DFT results

Task: estimate the ωB97M-V/C-PCM//B3LYP-D4 result for cleavage of the Hf–O bond of Hf(OSiH₃)₂(OH)–OSiH₃, a molecular model of hafnium silicate, by HF together with H₃O⁺ in water (pathway with the new ligand coordinating to the metal first, 3 additional explicit waters, preformed etchant complex at 1 mol/L) (remark: this method missed its lab check; the metal has fewer neighbors than in many solids, so may react far more easily than its film; the metal may hold too few waters; ωB97M-V's barriers on metals are below measured ones; forms with a further bridge, which can be much lower, were left out).
Answer: Gibbs energy of activation at 25 °C taken as the largest increase from the reactants or any preceding minimum on or off the reaction path 29.9 kJ mol⁻¹ and log10 of the Eyring rate constant per bond (s⁻¹) at 25 °C and 1 M preassociated etchant 7.5